{"formula": "zinc antimonite (ZnSb2O4)", "sg": "Pbcn, orthorhombic", "xc": "r2SCAN+D4", "formation energy [eV/atom]": -1.46}
{"formula": "K4FeCrO8", "sg": "P2_1/m, monoclinic", "xc": "r2SCAN", "calculated VBM–CBM gap [eV]": 1.91}
{"formula": "SrNi2Ge2", "sg": "I4/mmm, tetragonal", "xc": "r2SCAN+rVV10", "magnetic moment per atom [μ_B/atom]": 0.00}
{"formula": "ZrSn2O6", "sg": "P4_2/mnm, tetragonal", "xc": "HSE06", "calculated VBM–CBM gap [eV]": 4.26}
{"formula": "GaAs, doped with 10^20.48 cm⁻³ Be, grown at 900 °C with anion share 0.72", "xc": "VASP (PBEsol)", "common logarithm of the number of holes per cubic centimeter": 20.48, "solid solubility as log10(atoms/cm³)": 20.89, "supersaturation expressed as a chemical potential difference [eV]": -0.289}
{"formula": "La2RhPd", "sg": "Amm2", "xc": "r2SCAN", "cell volume per atom [A^3/atom]": 24.5}
{"formula": "NdThAl4", "sg": "P6/mmm", "xc": "r2SCAN", "remark": "4f moments left out", "magnetic moment per atom [μ_B/atom]": 0.00}
{"formula": "LuMgHfN3", "sg": "Imm2, orthorhombic", "case": "(110) surface", "xc": "r2SCAN", "E_surf [J/m^2]": 3.14}